r2SCAN+rVV10 run on TiLiCsAs2 (I-4m2, tetragonal) finished: D_calc = 4.21 g/cm3, decomposition energy (negative if stable) = 12 meV atom⁻¹, cohesive energy (E_coh) = 3.54 eV/atom
HSE06 with spin-orbit coupling run on Bi2SnMg (I-42d, tetragonal) finished: Eg(HSE06) − Eg(HSE06+SOC) = 0.00 eV
r²SCAN run on Al2OsY (Cmcm, orthorhombic) finished: compression modulus = 89 GPa
HSE run on AlGaNd2O6 (P21/c, monoclinic) finished: D_calc = 7.22 g/cm3, decomposition energy (negative if stable) = 17 meV atom⁻¹
r²SCAN run on Pd4LaCsSi4 (P4/mmm, tetragonal) finished: shear modulus μ = 24 GPa, Young's modulus E = 60 GPa
r2SCAN+rVV10 run on IrCuTe2 (R-3m, rhombohedral) finished: energy per unit area required to peel a layer from the bulk = 32.5 meV Å⁻², E_exf (no vdW term) = 8.9 meV Å⁻²
GGA-PBEsol run on CaNi4B (P6/mmm), (10-13) surface finished: E_surf = 1.96 J/m^2
r²SCAN run on TiZrHfN3 (P3112, trigonal) (remark: the magnetic order is undecided) finished: largest local moment = 0.34 μ_B, saturation magnetisation μ_0M_s = 0.00 T, magnitude of the spin polarisation P at the Fermi energy = 0.00 %, energy gain of the FM state over the most stable alternative spin configuration = -3 meV per magnetic atom
r²SCAN run on Nb2TiSr2TlRbO10 (Cc, monoclinic) finished: D_calc = 5.87 g/cm3, decomposition energy (negative if stable) = 0 meV atom⁻¹, cohesive energy (E_coh) = 6.00 eV/atom
HSEsol run on Zn16Ge15BiSb31Te (P1, triclinic) finished: calculated band gap = 0.60 eV
the study of a defect (r2SCAN+rVV10, against HSE06's band edges) run on CsZnIn2As3 (P42/mmc), interstitial H finished: E_form (mid-gap Fermi level, growth conditions favoring the defect) = 1.41 eV
r²SCAN run on Ba4Ni2Ir3In (P2/m) finished: volume per atom = 33.2 Å^3/atom
r2SCAN+U run on PuGeO4 (I41/a, tetragonal) finished: net magnetization = 0.00 μB/atom
r2SCAN+U run on Mg12Ni23VO36 (Amm2) finished: compression modulus = 196 GPa
r2SCAN+rVV10 run on AcAs (Fm-3m, cubic) finished: ΔHf = -1.78 eV/atom
r²SCAN run on Hg3Ti7C6 (P-3m1, trigonal) finished: net magnetization = 0.00 μB/atom